DFT results

Compound	Space group	Case	Functional	Remark	Result
Ti4Ta2C5 (110)	C2/m, No. 12	thickness t = 13.3 Å	HSE06	-	electron work function 2.97 eV
Na2TlFeO4	P2/m, No. 10	Sn(Tl) center, on 1 of 4 sublattice sites	HSE06	doubtful: the run may have ended in a false, metastable or unconverged electronic or spin state	calculated widest DOS gap near the Fermi level EF 2.334 eV; calculated gap between the highest occupied and lowest unoccupied levels 0.000 eV; total magnetic moment per cell 0.000 μ_B; highest spin magnetic moment among all atomic sites 4.106 μ_B
La7RuPt4	Cm, No. 8	-	r2SCAN	-	lattice parameter a 13.88 angstrom; b lattice parameter 4.140 angstrom; lattice parameter c 12.63 angstrom
Ga3AlSe4	P3m1, No. 156	In(Al) center (site 2 of 2), dopant: In, 12.5%	HSE06+D3	-	calculated widest DOS gap near the Fermi level EF 1.905 eV; calculated gap between the highest occupied and lowest unoccupied levels 1.905 eV
TaSe2	P-6m2	Sn substituting for Se (site 1 of 4), 1 in 32	rev-vdW-DF2	doubtful: the cells may differ in a second way, such as a distortion that only some of them made, so their differences needn't come from the stated change	N(E) within ~0.4 eV of EF 0.519 states/eV per atom
Sr2AsI	R-3m	-	HISS	-	calculated bandgap energy 2.42 eV
ScMo2Al2In2	Imm2, No. 44	-	MACE-MPA-0 (machine-learned potential)	-	GH 53.65 GPa; modulus of elasticity (Hill average) 141.6 GPa; maximum zone-centre vibrational frequency of the computational cell 256.3 cm-1; energy relative to the composition-weighted average of ScMo2Al4 and ScMo2In4 in their I4/mmm forms 33.89 meV atom⁻¹; Hill-averaged Poisson ratio 0.319; aggregate compressional wave velocity VP 5.508 km/s
GdCu2In	Fm-3m	-	PBEsol+SOC	-	net magnetic moment μ 1.75 Bohr magnetons per atom
Ti2Pd2GaBi (110)	I-42d, No. 122	thickness t = 8.6 Å	r2SCAN	-	electron affinity χ 4.04 eV
SrAu4Sn	F-43m, No. 216	Ni(Au) center, on 1 of 16 sublattice sites	PBEsol	-	total magnetic moment per cell 1.032 μ_B; highest spin magnetic moment among all atomic sites 0.318 μ_B
tellurium (001)	Pm-3m, No. 221	thickness t = 9.5 Å	r2SCAN	-	N(E) within ~0.2 eV of EF 0.620 states/eV per atom
CuNi2TeO6	R3, No. 146	-	r2SCAN	doubtful: the cells may differ in a second way, such as a distortion that only some of them made, so their differences needn't come from the stated change	N(E) within ~0.4 eV of EF 0.279 states/eV per atom
Mg2CuTeO6	P1	neutral Mg vacancy (5-fold site), 30-atom cell, from the pure elements	PBEsol	doubtful	energy of formation 7.64 eV
Hf2TaIr (110)	P4/mmm, No. 123	thickness t = 9.2 Å	HSEsol	-	calculated bandgap energy 0.00 eV
Hg2ZnTe3 (11-20)	P3m1, No. 156	thickness t = 9.0 Å	HSE12s	-	electron affinity χ 3.89 eV
TaNi6Cu5	P2/m, No. 10	-	SevenNet-l3i5 (machine-learned potential)	without LO-TO splitting	highest phonon wavenumber at q = 0 (without LO–TO splitting) 269 cm-1